Simulation summary

formula & space group & system & functional & remark & result \\
\hline
TiN(111)/orthorhombic Hf$_{0.5}$Zr$_{0.5}$O$_{2}$/TiN(111) stack with 5.6 additional O atoms per nm² & - & Ti atom (bonded to 2 N at 2.11 Å, 3 O at 2.15 to 2.25 Å and 1 Ti at 2.89 Å; 2.0 Å from the defect's centre; in the electrode's outer plane that the polarization points towards) at an N vacancy (1.1 Å into the electrode from the electrode's outer plane that the polarization points towards) in a stack & PBEsol ΔSCF on r2SCAN geometries & atoms' shifts narrowly missed their lab check; one small model of the interface; the oxide has a head-to-head domain wall & core-level Ti 2p3/2 binding energy (from the Fermi level, calibrated to one measured line) 455.12 eV; core-level Ti 2p binding-energy shift (relative to the mean line inside the electrode without the defect) -0.48 eV; initial-state part of the Ti 2p shift (relative to the mean line inside the electrode without the defect) -0.29 eV; final-state (screening) part of the Ti 2p shift (relative to the mean line inside the electrode without the defect) -0.19 eV \\
amorphous Al2O3 on amorphous InGaZnO4 & - & Al atom (bonded to 4 O at 1.74 to 2.15 Å and 1 S at 2.35 Å; bonded to the added S; 3.3 Å into the amorphous Al2O3 from the interface) at an O vacancy with added S (charge +2; 5.6 Å into the amorphous Al2O3 from the interface) in a stack & HSE06 ΔSCF & atoms' shifts narrowly missed their lab check; one small model of the interface; includes a wider rearrangement of the stack; the frozen core made Al's shifts 12% off in test molecules & core-level Al 2p binding-energy shift (relative to the mean line inside the amorphous Al2O3 without the defect) 0.89 eV \\
reaction Ni(tmeda)Cl2(g) + 1/5 (CH3)3CNH2(g) → Ni(s) + 4/5 tmeda(g) + 7/10 C2H4(g) + 3/5 HCN(g) + 2 HCl(g) & - & tmeda: tetramethylethylenediamine & ωB97M(2) with measured sublimation enthalpies & the same calculation in ωB97M-V missed its lab check & reaction enthalpy at 298 K 3.02 eV \\
ZnO (space group P6_3mc) doped with 5.9×10²⁰ cm⁻³ of Bi replacing 1.39% of the Zn atoms & - & ordered doping, neutral 3m-symmetry centers, lattice parameters constrained to those of the undoped r2SCAN crystal & DFT (r2SCAN) & not checked against measurements & mean nearest-neighbor distance of Bi 2.214 Å; shortest nearest-neighbor distance of Bi 2.206 Å; longest nearest-neighbor distance of Bi 2.237 Å; displacement of Bi from the lattice site 0.01 Å; mean nearest-neighbor distance of the replaced atom in the undoped host 1.973 Å \\
oxidative addition reaction Rh(acac)(g) + HF(g) → RhH(acac)F(g) & - & acac: acetylacetonate & PBE0-D3(BJ)//ωB97X-D3(BJ) & the same calculation in ωB97M-V missed its lab check on activation energies; a ground state's spin is unsure & activation enthalpy at 298 K (from separated reactants, triplet path) 47.5 kJ/mol \\
AlAs:Ge (F-43m, N_Ge = 6.8×10²⁰ cm⁻³, 3.12% of Al sites) & - & regularly spaced neutral dopants, constrained to the pristine r2SCAN cell, no SO coupling & DFT (r2SCAN) & not checked against measurements & share of the conduction band edge on Ge 4.0 %; spin splitting of the conduction band edge (minority minus majority) 0.014 eV \\
TiSi2 & Cmcm & free-standing 0.45 nm diameter [001] nanowire, 4 atoms per repeat, as TiSi3, 300 K, current along the wire & DFT (r2SCAN) & not checked against measurements; partly reconstructed from the ideal cut; magnetic here, unlike the bulk, perhaps spuriously & ballistic conductance (Fermi level shifted by -0.2 eV) 1.51 G₀; ballistic conductance (Fermi level shifted by -0.1 eV) 1.63 G₀; ballistic conductance (Fermi level shifted by +0.1 eV) 1.63 G₀; ballistic conductance (Fermi level shifted by +0.2 eV) 1.80 G₀ \\
monoclinic zirconium dioxide & P2$_{1}$/c, No. 14 & Nb$_{\mathrm{Zr}}$–Ge$_{\mathrm{Zr}}$, charge state -1 & DFT (r2SCAN) & - & Bader charge of O (one atom 1.1 Å from the defect's centre) -1.24 e; Bader charge of O (one atom 2.0 Å from the defect's centre) -1.26 e; Bader charge of O (one atom 2.3 Å from the defect's centre) -1.30 e; Bader charge of O (one atom 2.5 Å from the defect's centre) -1.30 e; Bader charge of O (one atom 2.9 Å from the defect's centre) -1.34 e; Bader charge of Zr (one atom 2.9 Å from the defect's centre) 2.66 e \\